Simulation summary

Task: estimate the DFT-HSE06 result for CsNb3O8 [Cmcm, #63].
Answer: mean atomic volume 16.4 Å^3/atom

Q: What does DFT-r2SCAN give for a neutral nitrogen vacancy defect (Vac_N) in Mg2Cr3N5 [R-3m, #166] (N-rich)?
A: The formation energy E_f is 0.53 eV.

Q: What does r²SCAN+U give for K2BaV2(PO4)4 [C2/m]?
A: The specific capacity Q at full Li insertion is 75 mAh/g.

Q: What does DFT-r2SCAN give for Sc2Hf3B2C4 [P63/mmc, #194]?
A: The bulk modulus K is 207 GPa.

Task: estimate the r²SCAN+rVV10 result for GdBi15Te16Se16 [P1, #1].
Answer: modulus of elasticity in shear 13 GPa and Young modulus 34 GPa

Task: estimate the DFT-r2SCAN result for NiPdPt2 [P4/mmm, #123].
Answer: mean atomic volume 14.1 Å^3/atom

Task: estimate the DFT-r2SCAN result for gallium orthoniobate (GaNbO4) [C2/m, #12].
Answer: density 5.04 g/cm^3, ΔE vs. competing phases -11 meV per atom and energy of cohesion 6.00 eV per atom

Q: What does DFT-r2SCAN give for the (1 0 0) face of SrCu9In2 [P4/mbm, #127] (remark: on the Cu side of (100), N next to Cu and Sr, H to Cu)?
A: The DFT-r2SCAN reaction barrier for NH3 dissociation starting from the free molecule and clean surface is 0.24 eV, the Ea(NH3* dissociation, r2SCAN) is 1.01 eV, the NH3 dissociation TS energy (r2SCAN) is 0.24 eV and the r2SCAN dissociative adsorption energy of NH3 (adjacent fragments) is -1.01 eV.

Task: estimate the DFT-HSE06 result for MgZnSnIrSbO8 [P212121].
Answer: mean atomic volume 12.3 Å^3/atom

Q: What does DFT-r2SCAN give for WMoSeS3 [Pnma]?
A: The ΔEf is -0.88 eV per atom.

Q: What does DFT-r2SCAN give for dysprosium sesquioxide (Dy2O3) [R-3c, #167]?
A: The density is 8.55 g/cm^3 and the ΔE vs. competing phases is 49 meV per atom.
In the lab, Dy2O3 (Ia-3) shows a density of 8300 kg/m³, or 8.3 g/cm³.

Q: What does HSE06, with the vacuum from r²SCAN+rVV10 give for the (0 0 1) face of WMoS4 [Pnma, #62] (against: TiO2)?
A: The E_vac − E_VBM (HSE06) is 5.60 eV and the electron affinity (EA) from the HSE06 hybrid functional is 4.06 eV.

Task: estimate the r²SCAN+rVV10 result for ScAl3C3 [Pnma].
Answer: density 3.33 g/cm^3, ΔE vs. competing phases -86 meV per atom and energy of cohesion 6.02 eV per atom

Task: estimate the DFT-r2SCAN result for the (2 1 1) face of HfGe [Pnma, #62].
Answer: specific surface energy 1.47 J/m^2

Q: What does DFT-r2SCAN give for RhPt2P6 [Pbca, #61] (slab: large) (remark: +0.02 eV and −0.08 eV on other faces)?
A: The r²SCAN adsorption energy difference ΔE_H* − ΔE_S* is -0.35 eV.

Task: estimate the r²SCAN+rVV10 result for the (0 1 0) face of fergusonite lanthanum orthoniobate [C2/c, #15].
Answer: specific surface energy 0.87 J/m^2

Task: estimate the DFT-r2SCAN result for Cs7BaPd12S16 [Cm].
Answer: mean atomic volume 26.4 Å^3/atom

Task: estimate the DFT-PBEsol result for zirconium silicon selenide (ZrSiSe) [P4/nmm, #129].
Answer: density 6.10 g/cm^3, ΔE vs. competing phases -131 meV per atom and density of states at the Fermi energy 0.13 per eV per atom
As measured, it has a density of 5.98 g/cm³ (tetragonal, X-ray density).

Task: estimate the r²SCAN+rVV10 result for ZnInAlSnN4 [Pc, #7].
Answer: density 6.10 g/cm^3, ΔE vs. competing phases 5 meV per atom and energy of cohesion 4.37 eV per atom

Q: What does rev-vdW-DF2 give for Al2Te5 [C2/m, #12]?
A: The mean atomic volume is 32.1 Å^3/atom.

Task: estimate the DFT-r2SCAN result for Mg5Tl2In12Si5As4P20 [I-4].
Answer: bulk modulus K 69 GPa

Task: estimate the r²SCAN+rVV10 result for the (1 1 1) face of LiPtZn2 [F-43m, #216].
Answer: specific surface energy 1.20 J/m^2

Q: What does DFT-r2SCAN give for Cu2WO4 [C2/c, #15]?
A: The bulk modulus K is 64 GPa.

Q: What does r²SCAN+U give for dirubidium chromate (Rb2CrO4) [Fddd, #70]?
A: The ΔEf is -2.05 eV per atom.
In experiments on Rb2CrO4 (Pnma), the formation enthalpy is -338 kcal/mol (298 K).